{"compound": "AlHg2PSe2", "space_group": "Cc", "method": "HSE06", "net spin moment [Bohr magnetons per atom]": 0.00}
{"compound": "Ag2TcSc2", "space_group": "I4/mmm", "method": "r²SCAN", "electron-phonon resistivity at 300 K [μΩ·cm]": 23.3}
{"compound": "LiSr2CuP2", "space_group": "Pmmn", "method": "r²SCAN", "static relative permittivity": 17.3}
{"compound": "ZnLaAsTe", "space_group": "R3m", "method": "r²SCAN+rVV10", "heat of formation [eV/atom]": -0.98}
{"compound": "ReGa3", "space_group": "P42/mnm", "method": "r²SCAN", "Fermi speed [10⁵ m/s]": 2.16}
{"compound": "BeN3Br", "space_group": "P21/c", "method": "r²SCAN, of the electrons alone, at long wavelengths", "index of refraction (n)": 1.722, "birefringence δ": 0.284}
{"compound": "KYHgTe3", "space_group": "Cmcm", "system": "gap: own, wavelength: 2000, thickness: 500", "method": "r²SCAN+rVV10 with independent particles and r²SCAN+rVV10's gap, at long wavelengths", "static refractive index in the independent-particle approximation": 2.86, "Δn(ω→0) in the IPA": 0.219}
{"compound": "GaCdAgTe3", "space_group": "Cm", "system": "temperature: 300, doping: 20", "method": "r²SCAN", "n-type Nv*K* at 300 K and a carrier density of 10²⁰ cm⁻³": 2.8, "ratio of the maximum n-type power factor along the best axis to the worst-axis power factor at the same carrier concentration and 300 K": 4.8, "p-type Nv*K* at 300 K and a carrier density of 10²⁰ cm⁻³": 2.5, "thermoelectric power factor (PF) anisotropy ratio, best/worst axis, with hole doping optimised for the best axis (T = 300 K)": 266.7}
{"compound": "Bi2TeCl", "space_group": "R-3m", "method": "HSE06", "theoretical bandgap energy [eV]": 0.07}
{"compound": "inverse perovskite InTi3N", "method": "PBEsol", "cell volume per atom [Å^3/atom]": 14.3}
{"compound": "InTl2PtPd2", "space_group": "Cmmm", "method": "r²SCAN", "cell volume per atom [Å^3/atom]": 21.3}
{"compound": "GaTbLi2", "space_group": "Fm-3m", "system": "element: Li", "method": "r²SCAN", "remark": "4f moments left out", "E_bind (least tightly bound Li atom) [eV]": 0.59, "extraction voltage of the most weakly bound Li atom [V]": 0.59, "negative of the relaxation volume of the lowest-energy Li vacancy [Å3]": 6.1, "M_tot(cell with one Li atom removed) − M_tot(pristine cell) [μ_B]": 0.00}
{"compound": "stibiotantalite (TaSbO4)", "method": "r²SCAN", "density ρ [g/cm³]": 7.49, "atomization energy per atom [eV/atom]": 6.07, "measured": "density 7.53 g/cm³ (stibiotantalite)"}
{"compound": "Cs3LaF6", "space_group": "R-3", "method": "r²SCAN", "electronic contribution to the dielectric constant": 2.12, "lowest optic-mode frequency ω_opt,min [1/cm]": 41, "maximum phonon frequency ω_max [1/cm]": 426}
{"compound": "LuTiNbO6", "space_group": "Imm2", "method": "HSE06, of the electrons alone, at long wavelengths", "birefringence δ": 0.030, "index of refraction (n)": 2.498}
{"compound": "WVNaO6", "space_group": "R3", "method": "PBE", "cell volume per atom [Å^3/atom]": 12.4}